First-principles data

crystal  case  theory  remark  energy gain on adsorption of an isolated atom, E(slab) + E(free atom) − E(adatom/slab) [eV]
single Fe adatom on α-cristobalite SiO2(101) with 2.4 OSiMe3 and 2.4 OH per nm²  not reacted with the substrate  HSE06+D3(BJ)//r2SCAN+rVV10  the same calculation in r2SCAN+rVV10 missed its lab check; may include a change of the surface itself; an atom lies within the surface  0.54
a single Zn adatom on a free monolayer of MoS2, with one top S in 16 missing  unreacted with the surface  r2SCAN+rVV10  this method missed its lab check  1.09
isolated Nb adatom on a 1T-SnS2 monolayer  including reactive configurations with the surface  rev-vdW-DF2  the same calculation in r2SCAN+rVV10 missed its lab check; it reacts with the surface, and a lower structure may well be missing; the program warned about an electronic state  6.72
a single Mg adatom on bare ZrN(100)  unreacted with the surface  r2SCAN+rVV10  this method missed its lab check  1.28
single Ag adatom on uncoated RuO2(110)  not reacted with the substrate  RPBE  the same calculation in r2SCAN+rVV10 missed its lab check; the slab's magnetism may be an artefact  1.00
single Nb atom adsorbed on bare Ge(100) in the p(2×2) asymmetric-dimer reconstruction  not reacted with the substrate  DFT-PBEsol  the same calculation in r2SCAN+rVV10 missed its lab check; may include a change of the surface itself; the program warned about an electronic state  6.51
isolated Pd adatom on a 1T-PtSe2 monolayer  not reacted with the substrate  r2SCAN+rVV10  this method missed its lab check  2.71
a single Mn adatom on Si(111), with one H on each top Si atom  including any reaction with the surface  HSE06+D3(BJ)//r2SCAN+rVV10  the same calculation in r2SCAN+rVV10 missed its lab check; an atom lies within the surface; it reacts with the surface, and a lower structure may well be missing  0.64